Formula & Space group & System & Functional & Remark & Result \\
\hline
AlN (aluminum nitride) & #216 & CTB on (111), a rotation twin, repeated every 36 Å & r²SCAN & not checked against measurements; a shift away from the gap comes only from the repetition & calculated band-gap shrinkage 0.007 eV; valence band edge shift with respect to the perfect crystal 0.050 eV; conduction band offset relative to the perfect crystal (positive upward) 0.042 eV \\
polar orthorhombic (Pca21) Hf$_{0.5}$Zr$_{0.5}$O$_2$ with Gd on 6.25% of the cation sites and compensating vacancies on 1.56% of the O sites & - & (111) film at -2% biaxial strain, one quasi-random Hf15Zr15Gd2O63 cell, uniform polarization reversal with the polar and spacer layers swapping roles & HSE06 on r2SCAN+rVV10 geometries & not checked against measurements & energy barrier for polarization reversal 39.7 meV per formula unit \\
a-In–Ga–Zn–O with cation ratio In:Ga:Zn = 1:1:4 & - & In atom (bonded to 4 O; 3.52 Å from the defect) at an O vacancy (charge 0; the missing O was bonded to 1 In, 1 Ga and 1 Zn; nearest metals Ga at 1.4 Å, In at 1.8 Å, Zn at 2.5 Å, In at 3.5 Å and In at 3.5 Å) & r²SCAN & not checked against measurements; a learned potential made the glass; with the core hole its sign may differ & ΔE$_B$(In 1s, initial state) with respect to the pristine-film In average 0.21 eV; In 1s binding energy shift in the initial-state approximation, relative to the same atom without the defect -0.12 eV \\
ionizing electron collision that splits a free SBr molecule to give Br + S⁺ + 2e & - & - & CCSD(T)//ωB97X-D3(BJ) & not checked against measurements & thermochemical threshold at 0 K 12.64 eV \\
Mo & Im-3m & free-standing 0.67 nm thick (110) film, 3 atomic layers, 300 K, current along [001] & RPBE on rescaled r2SCAN geometries & not checked against measurements & ballistic conductance per unit width at E − E$_F$ = -0.2 eV 15.1 G₀/nm; ballistic conductance per unit width at E − E$_F$ = -0.1 eV 13.6 G₀/nm; ballistic conductance per unit width at E − E$_F$ = +0.1 eV 13.8 G₀/nm; ballistic conductance per unit width at E − E$_F$ = +0.2 eV 14.4 G₀/nm \\
bare W(110) surface & - & reaction [C6H4N3]H* + Hf(NMe2)4 → [C6H4N3]Hf(NMe2)3* + HNMe2 (Hf(NMe2)4 = tetrakis(dimethylamido)hafnium) at a full inhibitor layer of benzotriazole (bound by benzotriazole → C6H5N3*; 2.0 per nm²), 1.48 nm² cell, gas at 10 Pa & transition-state theory on r2SCAN+rVV10 & not checked against measurements; with estimated vibrations & Arrhenius parameter E$_a$ for the rate constant from the adsorbed state at 250 °C 0.10 eV; log10 of the pre-exponential factor for the reaction from the adsorbed state in s⁻¹ at 250 °C 8.5; log10 k$_{fwd}$ (k$_{fwd}$ in s⁻¹, adsorbed reactant) at 250 °C 7.5; log10(k_−1/s⁻¹) for the reverse step at 250 °C 4.4; Arrhenius activation energy of the gaseous product's desorption step, 250 °C 0.73 eV; log10 of the prefactor of desorption of the gaseous product in s⁻¹ at 250 °C 18.2 \\
amorphous In-Ga-Zn oxide (In:Ga:Zn = 1:1:2) & - & Ga atom (bonded to 4 O; 2.47 Å from the defect) at interstitial H (charge +1; as a hydroxyl; nearest metals Zn at 2.2 Å, Zn at 2.4 Å, Zn at 2.5 Å, Ga at 2.5 Å and In at 2.7 Å) & r²SCAN & not checked against measurements; a learned potential made the glass; without the cell's charged background, about 0.2 eV higher per unit of positive charge; with the core hole its sign may differ & ΔE$_B$(Ga 1s, initial state) with respect to the pristine-film Ga average 0.08 eV; Ga 1s binding energy shift in the initial-state approximation, relative to the same atom without the defect 0.08 eV \\
(001) surface of antipolar orthorhombic (Pbca) ZrO2 & - & long axis a, with water at a chemical potential of -1.0 eV from a free molecule's energy at 0 K, lowest termination found & r2SCAN+rVV10 & not checked against measurements & water coverage 9.4 H2O per nm² \\
clean monoclinic HfO$_2$($\bar{1}$11) slab & - & surface Hf atom (bonded to 6 O, and to N of the adsorbate; 1.1 Å below the adsorbate-free surface's top heavy atom) beside intact adsorbed NH3, coverage 0.76 per nm² & r2SCAN on r2SCAN+rVV10 geometries & - & ground-state Bader charge of Hf 2.65 e; Bader charge on core-ionised Hf, counting the hole's positive charge 2.77 e \\
amorphous Ga-Zn-O with Ga:Zn = 2:1 & - & O atom (bonded to 3 Ga at 1.82 to 2.06 Å), defect-free, quenched sample 1 & r2SCAN with semicore states & such values missed their lab check; a learned potential made the glass & ¹⁷O quadrupolar coupling constant C_Q 5.36 MHz \\
vapor-phase SiH$_2$Cl$_2$ addition to RuO$_4$ producing RuO$_3$(SiH$_2$ClO)Cl & - & - & transition-state theory with Eckart tunneling on ωB97M-V//ωB97X-D3(BJ) & not checked against measurements; may be far slower at low pressure & log10 P$_{rxn}$ (per collision, T = 100 °C, high-pressure limit) -21.2; log10 P$_{rxn}$ (per collision, T = 200 °C, high-pressure limit) -17.7; log10 P$_{rxn}$ (per collision, T = 300 °C, high-pressure limit) -15.3; log10 P$_{rxn}$ (per collision, T = 400 °C, high-pressure limit) -13.7 \\
MoC (molybdenum monocarbide) & #187 & Al impurity, rich limits set by the pure elements or spontaneous vacancies, ignoring other compounds & optB86b-vdW on r2SCAN geometries & the same calculation in r2SCAN missed its lab check & equilibrium activation energy Q for diffusion via Mo vacancies in the Mo-rich limit, measured from its lowest-energy site 8.34 eV; C-rich equilibrium activation enthalpy of diffusion via V_Mo, with its most stable site as the zero of energy 7.89 eV \\
wurtzite GaN & P63mc & interstitial H next to interstitial H, charge 0 & r²SCAN & such values missed their lab check & initial-state N 1s core-level binding-energy shift relative to the perfect crystal, averaged over 3 atoms 2.2 Å from the defect center -0.01 eV; initial-state N 1s core-level binding-energy shift relative to the perfect crystal, averaged over 3 atoms 2.4 Å from the defect center -0.07 eV \\
InN & P63mc & prismatic stacking fault on (11-20), with a shift of 1/2[1-101], repeated every 30 Å & HSE06 on r2SCAN geometries & not checked against measurements; a shift away from the gap comes only from the repetition & calculated band-gap shrinkage 0.019 eV; valence band edge shift with respect to the perfect crystal 0.036 eV; conduction band offset relative to the perfect crystal (positive upward) 0.016 eV \\
gaseous AlCl2(OMe)⁻ & - & doublet, anion of: dichloro(methoxo)aluminium & ωB97X-D3(BJ) & - & ZPE 1.208 eV; smallest harmonic wavenumber 55 cm^-1; maximum harmonic wavenumber ν̃_max 3026 cm^-1 \\
Au (gold) & #225 & CTB on (111), under 3% tensile strain along the plane's normal, counting the work against that constant stress & r²SCAN & not checked against measurements & fault energy per unit area 6.7 mJ/m² \\
layered hexagonal (held flat) AlN with Sc on 8.33% of the cation sites & - & stress-free, one quasi-random Al44Sc4N48 cell & PBEsol & - & lattice constant a 3.336 Å; cell length c 4.170 Å \\
rutile SnO2 & P42/mnm & Mg on Sn's site, charge -1, spin 1/2, about Cs symmetry, nucleus: Sn with 6 O at 1.99 to 2.17 Å, 2.17 Å from the atom with the most spin & DD-PBE0 on HSE06 geometries & - & site spin magnetisation (Voronoi-cell integration) -0.006 electrons \\
BF(NH$_2$)⁺ + F dissociation pathway of isolated BF$_2$(NH$_2$)⁺ & - & - & ωB97M-V//ωB97X-D3(BJ) & not checked against measurements & dissociation energy (T = 0 K) 3.45 eV \\
splitting of chemisorbed CH$_2$N into adsorbed HCN and a hydrogen adatom on Si-terminated TaSi$_2$(10$\bar{1}$2) & - & - & harmonic transition-state theory on optB88-vdW//rev-vdW-DF2 & the same calculation in rev-vdW-DF2 missed its lab check on barriers; the surface itself rearranges & decadic logarithm of the forward rate coefficient in s⁻¹ at 200 °C -1.0; decadic logarithm of the forward rate coefficient in s⁻¹ at 300 °C 1.5; decadic logarithm of the forward rate coefficient in s⁻¹ at 400 °C 3.3; log10 of the site-normalized backward rate constant in s⁻¹ at unit coverages, 300 °C 3.8 \\
reaction Rh(EtCp)(CO)2(g) + 41/2 H2O2(g) → Rh(s) + 9 CO2(g) + 25 H2O(g) & - & - & rev-vdW-DF2 & this method missed its lab check, putting depositions too far uphill & electronic energy change of the reaction, ΔE -63.92 eV; Gibbs free energy of reaction at 200 °C and 1 bar partial pressure of each gas -72.16 eV; Gibbs free energy of reaction at 300 °C and 1 bar partial pressure of each gas -73.79 eV; Gibbs free energy of reaction at 400 °C and 1 bar partial pressure of each gas -75.38 eV \\
gaseous Ga(SH) & - & name: (sulfanyl)gallium & binary-encounter-Bethe (BEB) theory on Hartree-Fock orbitals with an ωB97M-V threshold & not checked against measurements & 10 eV total electron ionisation (EI) cross-section 0.268 Å²; 12 eV total electron ionisation (EI) cross-section 1.10 Å²; 15 eV total electron ionisation (EI) cross-section 2.36 Å²; 20 eV total electron ionisation (EI) cross-section 4.28 Å²; 30 eV total electron ionisation (EI) cross-section 6.34 Å²; 50 eV total electron ionisation (EI) cross-section 7.61 Å² \\
Li2IrGa & F-43m & r2SCAN structure & LAK & - & ρ₀λ product (constant mean free path approximation) 10.2 ×10⁻¹⁶ Ω m² \\
4H-SiC & P63mc & F on C's site, 4H polytype, hexagonal (h) C site, neutral, 1 unpaired electron, F relaxed off the site, averaged over directions & r2SCAN + T-matrix and Boltzmann transport & this method missed its lab check; leaves out scattering by the defect's spin or reorientation; may not be converged in the phonon mesh; rough, as a distortion around the defect is nearly unstable & threshold defect concentration (10% decrease in lattice thermal conductivity κ$_{lat}$, 300 K) 1.8e+18 cm⁻³; threshold defect concentration (50% decrease in lattice thermal conductivity κ$_{lat}$, 300 K) 3.7e+19 cm⁻³ \\
O_i defect in amorphous In-Zn oxide, cation ratio In:Zn = 1:1 & - & at a site where it rests at charge 0 as a peroxide ion, with O bonded to Zn at 2.04 Å, In at 2.19 Å, In at 2.21 Å, and O bonded to Zn at 2.16 Å, In at 2.23 Å & HSE06 (relaxed in HSE06) & a learned potential made the glass; not checked against measurements, and a related check on crystals missed; one site in one model & (0/−1) CTL below the CBM 0.54 eV; (−1/−2) CTL below the CBM 0.70 eV; (0/−2) CTL above the VBM 1.39 eV; (0/−1) CTL above the VBM 1.47 eV; (−1/−2) CTL above the VBM 1.32 eV \\
NH$_2$/NH-terminated amorphous Si$_3$N$_4$ (4.3 NH$_2$/nm², 4.3 NH/nm²) & - & bis(2,4-dimethylpentadienyl)ruthenium adsorbed, 1.16 nm² cell, gas at 10 Pa & transition-state theory on rev-vdW-DF2//r2SCAN+rVV10 & not checked against measurements; one patch of a glass that a learned potential made; the slab has a lower form & common logarithm of the fraction of sites occupied by the intact molecule at equilibrium at 250 °C, disregarding reactions -7.6 \\
amorphous SiO$_2$ with 4.1 OH per 100 Å² of surface & - & reaction O-H* + ZnEt2 → O-ZnEt* + C2H6 (ZnEt2 = diethylzinc) at a full inhibitor layer of (dimethylamino)trimethylsilane (bound by SiMe3(NMe2) + H* → SiC3H9* + C2H7N; 2.8 per nm²), 1.45 nm² cell & optB88-vdW//r2SCAN+rVV10 & not checked against measurements; one patch of a glass that a learned potential made; the slab has a lower form & transition-state level, with the zero of energy at the separated reactants 0.48 eV; activation barrier from the adsorbed state 1.18 eV; reaction energy with the products still adsorbed, referenced to the separated reactants -1.49 eV; E(separated products) − E(separated reactants) -1.13 eV \\
Ru(C$_2$H$_5$)F$_4$(ads) on RuAl(100) with Al termination & - & - & rev-vdW-DF2 & this method missed its lab check & ΔE$_{form}$ (ref. Ru(s), CH$_4$(g), HF(g), H$_2$(g)) -3.35 eV \\
aqueous cleavage of the Si-O bond of Si(OH)-O at a corner of the cube Si8O12, whose other corners bear H (a cluster model of SiO2) by F⁻ & - & 3 further explicit waters, etchant at 1 mol/L, associative path & r2SCAN-D4/SMD//B3LYP-D4 & this method missed its lab check; B3LYP-D4 and ωB97M-V disagree, so the saddle may be misplaced & activation free energy at 25 °C (largest rise from the reactants or any earlier minimum) 119.0 kJ/mol; log10 k (Eyring, per bond, k in s⁻¹, 25 °C, 1 M etchant) -8.1 \\
self-supporting (100)-cut sheet of tetragonal anatase (I41/amd) TiO$_2$ made up of 3 layers of cations & - & bare & r2SCAN+rVV10 & not checked against measurements; it may have no barrier to the lower form; only metastable & mean interplanar spacing of cation planes 1 and 2 over both film surfaces, indexed from each surface inwards 1.813 Å \\
heavily Zn-doped GaN (P6₃mc) at a doping level of 9.2×10²⁰ cm⁻³ (2.08% of Ga replaced) & - & periodic array of neutral dopants, at the undoped r2SCAN lattice, no spin-orbit coupling & r²SCAN & the same calculation in HSE06 missed its lab check & calculated Δ(E$_C$ − E$_V$) of the pristine host with the same density p of jellium-compensated holes 0.022 eV; optical bandgap increase of the undoped host with as many holes in a homogeneous neutralizing background 0.250 eV; optical effective mass of the undoped host with the same number of holes in a jellium background 1.46 m_0; unscreened free-carrier plasma energy of the dopant-free host under p-type jellium doping to the same carrier concentration 0.929 eV \\
a-InGaZnO$_4$ & - & O vacancy holding one H (charge 0; as H on metal; the missing O was bonded to 1 In, 1 Ga and 1 Zn; nearest metals Ga at 1.6 Å, In at 1.8 Å, Ga at 2.6 Å, Ga at 3.5 Å and Ga at 3.6 Å) & HSE06 & not checked against measurements; a learned potential made the glass; the structure isn't a minimum in HSE06 & energy measured from the midpoint of the two neighbouring charge states' energies (never thermodynamically stable if positive) 1.54 eV \\